Computed values

Compound	Case	Theory	Remark	Transition-state level on the energy profile, with the gas-phase reactant as zero [eV]
the reaction CH3CH2OH* → CH3CH2O* + H* on Ru(0001) precovered with 4.9 C2H5 per nm²	1.02 nm² cell	r2SCAN+rVV10//rev-vdW-DF2	the same calculation in rev-vdW-DF2 missed its lab check on clean surfaces' barriers; the layer has a lower arrangement that the search missed; the layer rearranges into a lower form than its reference; the search may have missed a lower arrangement of the layer; any barrier to entering the layer is left out	-0.30